Simulation summary

## MoNdO8Re in P2_1/c, monoclinic
r2SCAN results
electron occupation of the 5d subshell per neodymium atom: 1.1
VBM-referenced center of mass of the occupied Nd 5d partial DOS: -2.85 eV
electron occupation of the 4d subshell per molybdenum atom: 3.4
VBM-referenced center of mass of the occupied Mo 4d partial DOS: -3.29 eV
electron occupation of the 5d subshell per rhenium atom: 3.8
VBM-referenced center of mass of the occupied Re 5d partial DOS: -4.73 eV

## CaCoLa3 in Pm-3m, cubic
r2SCAN results
electron occupation of the 5d subshell per lanthanum atom: 2.4
occupied La 5d band center relative to the Fermi level: -1.34 eV
electron occupation of the 4f subshell per lanthanum atom: 0.1
occupied La 4f band center relative to the Fermi level: -1.18 eV
electron occupation of the 3d subshell per cobalt atom: 7.9
occupied Co 3d band center relative to the Fermi level: -2.03 eV

## LaO8S2Tl in R-3m, rhombohedral
r2SCAN results
electron occupation of the 4f subshell per lanthanum atom: 0.2
VBM-referenced center of mass of the occupied La 4f partial DOS: -1.93 eV
electron occupation of the 3p subshell per sulfur atom: 1.2
VBM-referenced center of mass of the occupied S 3p partial DOS: -5.91 eV
electron occupation of the 2p subshell per oxygen atom: 4.8
VBM-referenced center of mass of the occupied O 2p partial DOS: -2.66 eV

## AgAuCa4N2 in Amm2, orthorhombic
r2SCAN results
Pugh's ratio B/G: 1.73
longitudinal sound velocity vL: 4.56 km/s
transverse elastic wave velocity vt: 2.61 km/s
average sound velocity: 2.90 km/s
θD: 318 K
amorphous limit of the lattice thermal conductivity: 0.74 W/(m K)